{"formula": "Na3HoCl6", "sg": "P2_1/c, No. 14", "xc": "HSE06 hybrid DFT", "computed band gap [eV]": 5.74}
{"formula": "La3P2S", "sg": "P-3m1", "xc": "HSE06 hybrid DFT", "computed band gap [eV]": 0.00}
{"formula": "LaRh2B2N", "sg": "I4/mmm", "case": "(100) surface, 3.9 Å film", "xc": "DFT (PBEsol)", "computed band gap [eV]": 0.00}
{"formula": "(110) InAl5 surface", "sg": "P4/mmm, No. 123", "case": "10.4 Å slab", "xc": "HSE03", "computed band gap [eV]": 0.00}
{"formula": "(100) Ti5Cu surface", "sg": "Cmmm, No. 65", "case": "8.0 Å slab", "xc": "HSE12", "computed band gap [eV]": 0.00}
{"formula": "(010) ScGaAl surface", "sg": "Pnma, No. 62", "case": "8.1 Å slab", "xc": "r2SCAN meta-GGA", "computed band gap [eV]": 0.00}
{"formula": "Cs2PtF4BrCl", "sg": "I4mm, No. 107", "xc": "DD-r2SCANH", "computed band gap [eV]": 4.96}
{"formula": "(010) YAlN2 surface", "sg": "Pna2_1, No. 33", "case": "10.5 Å slab", "xc": "HSE06 hybrid DFT", "computed band gap [eV]": 3.01}
{"formula": "(100) Ag2Ga2SSe3 surface", "sg": "C2, No. 5", "case": "10.9 Å slab", "xc": "HSE06 hybrid DFT", "computed band gap [eV]": 2.31}
{"formula": "(110) Ta3W2Mo surface", "sg": "P4/mmm, No. 123", "case": "9.1 Å slab", "xc": "vdW-DF-cx", "computed band gap [eV]": 0.00}
{"formula": "(110) MnP-type PtGe surface", "sg": "Pnma, No. 62", "case": "9.4 Å slab", "xc": "MS0", "computed band gap [eV]": 0.00, "experiment": "bulk PtGe (B31, Pnma): band gap = 0 eV (a metal, no gap)"}
{"formula": "Pt4MgGa5", "sg": "Cm, No. 8", "xc": "DFT (PBEsol)", "computed band gap [eV]": 0.00}
{"formula": "(100) Li2SrAsH surface", "sg": "Cmcm, No. 63", "case": "8.4 Å slab", "xc": "LDA (VWN)", "computed band gap [eV]": 1.41}
{"formula": "(11-20) CoPdNi5 surface", "sg": "R3m, No. 160", "case": "3.8 Å slab", "xc": "vdW-DF-C09", "computed band gap [eV]": 0.00}
{"formula": "TiGeTe6", "sg": "C2/m, No. 12", "case": "atomically thin sheet, number of layers: 1", "xc": "rev-vdW-DF2", "computed band gap [eV]": 0.44}
{"formula": "(110) Er2Si2O7 surface", "sg": "C2/m, No. 12", "case": "5.3 Å slab", "xc": "HSE06 hybrid DFT", "computed band gap [eV]": 5.14}
{"formula": "(010) BaIn2Ga surface", "sg": "Amm2, No. 38", "case": "10.1 Å slab", "xc": "HSE06 hybrid DFT", "computed band gap [eV]": 0.00}
{"formula": "(110) SrY4Rh5 surface", "sg": "P4/mmm, No. 123", "case": "4.8 Å slab", "xc": "r2SCAN meta-GGA", "computed band gap [eV]": 0.00}
{"formula": "Ga2AlN2As", "sg": "Imm2, No. 44", "xc": "HSE03", "computed band gap [eV]": 0.00}
{"formula": "Y4AuCu2Zn", "sg": "R-3m, No. 166", "xc": "HSE06 hybrid DFT", "computed band gap [eV]": 0.00}
{"formula": "NaGeF2Br", "sg": "P2_1/m, No. 11", "xc": "DD-r2SCANH", "computed band gap [eV]": 5.96}
{"formula": "PdAu4Ag4", "sg": "I4/mmm", "case": "(001) surface, 4.0 Å film", "xc": "HSEsol", "computed band gap [eV]": 0.00}
{"formula": "Ca4CuAg3Co2O4S4", "sg": "C222, No. 21", "xc": "DFT (PBEsol)", "computed band gap [eV]": 0.00}
{"formula": "AcFBrI", "sg": "R3m", "case": "sheet, 2 layers", "xc": "HSEsol", "computed band gap [eV]": 4.43}